DFT results

Q: What does rev-vdW-DF2 give for an ordered monolayer of the thiol C6H6S (R-SH → RS* + H*, R = phenyl, H* on a surface anion) on bare rutile TiO2(110) (3.49 × 10¹⁴ molecules/cm², 2 per cell) (remark: sensitive to the slab's thickness; protons moved, so the layer isn't quite the equation's product)?
A: The mean number of bonds to the surface is 1 per molecule and the mean bond length from the molecule's S to the surface's Ti is 2.65 Å.

Q: What does rev-vdW-DF2 give for an ordered monolayer of the carboxylic acid C8H8O2 (R-COOH → RCOO* + H*, R = benzyl, H* on a surface anion) on bare rutile SnO2(110) (3.11 × 10¹⁴ molecules/cm², 2 per cell) (remark: sensitive to the slab's thickness)?
A: The mean number of bonds to the surface is 1.5 per molecule and the mean bond length from the molecule's O to the surface's Sn is 2.16 Å.

Task: estimate the rev-vdW-DF2 result for an ordered monolayer of the phosphonic acid C6H2F5O3P (R-PO(OH)2 → RPO3H* + H*, R = pentafluorophenyl, H* on a surface anion) on bare ZnO(10-10) in the wurtzite structure (2.39 × 10¹⁴ molecules/cm², 2 per cell) (remark: protons moved, so the layer isn't quite the equation's product).
Answer: mean number of bonds to the surface 2 per molecule and mean bond length from the molecule's O to the surface's Zn 1.95 Å

Task: estimate the rev-vdW-DF2 result for an ordered monolayer of the carboxylic acid C7HF5O2 (R-COOH → RCOO* + ½ H2, R = pentafluorophenyl) on bare Ru(0001) (2.65 molecules per nm², 1 per cell).
Answer: mean number of bonds to the surface 2 per molecule and mean bond length from the molecule's O to the surface's Ru 2.08 Å

Task: estimate the rev-vdW-DF2 result for an ordered monolayer of the carboxylic acid C13H10O2 (R-COOH → RCOO* + H*, R = biphenyl-4-yl, H* on a surface anion) on unmodified ZrO2(-111) in the monoclinic phase (2.25 × 10¹⁴ molecules/cm², 1 per cell).
Answer: mean number of bonds to the surface 2 per molecule and mean bond length from the molecule's O to the surface's Zr 2.23 Å

Task: estimate the rev-vdW-DF2 result for an ordered monolayer of the carboxylic acid C7HF5O2 (R-COOH → RCOO* + ½ H2, R = pentafluorophenyl) on uncoated RuAl(110) substrate (3.99 × 10¹⁴ molecules/cm², 2 per cell) (remark: r2SCAN+rVV10's magnetism here may be an artefact).
Answer: mean number of bonds to the surface 2 per molecule, mean bond length from the molecule's O to the surface's Al 1.90 Å and mean bond length from the molecule's O to the surface's Ru 2.13 Å

Q: What does rev-vdW-DF2 give for an ordered monolayer of the phosphonic acid C6H2F5O3P (R-PO(OH)2 → RPO3H* + ½ H2, R = pentafluorophenyl) on uncoated TiN(100) substrate (3.74 × 10¹⁴ molecules/cm², 2 per cell)?
A: The mean number of bonds to the surface is 2 per molecule and the mean bond length from the molecule's O to the surface's Ti is 2.09 Å.

Q: What does rev-vdW-DF2 give for an ordered monolayer of the alkyne C8H6 (R-C≡CH → RCC* + ½ H2, R = phenyl) on bare Al(111) surface (3.63 × 10¹⁴ molecules/cm², 1 per cell)?
A: The mean number of bonds to the surface is 3 per molecule and the mean bond length from the molecule's C to the surface's Al is 2.22 Å.

Q: What does rev-vdW-DF2 give for an ordered monolayer of the carboxylic acid C13H26O2 (R-COOH → RCOO* + ½ H2, R = dodecyl) on bare Ta(110) surface (5.21 × 10¹⁴ molecules/cm², 2 per cell) (remark: a carboxylate has bent over, and binds through its carbon too)?
A: The mean number of bonds to the surface is 8 per molecule.

Q: What does rev-vdW-DF2 give for an ordered monolayer of the sulfonic acid C6H6O3S (R-SO3H → RSO3* + H*, R = phenyl, H* on a surface anion) on bare tetragonal SrTiO3(001), TiO2-ended (3.3 × 10¹⁴ molecules/cm², 1 per cell)?
A: The mean number of bonds to the surface is 2 per molecule and the mean bond length from the molecule's O to the surface's Ti is 2.06 Å.